Simulation summary

Compound; Space group; Method; Refractive index anisotropy (Δn); Index of refraction
MgZrO₃; R3c, No. 161; r2SCANh, of the electrons alone, at long wavelengths; 0.035; 1.963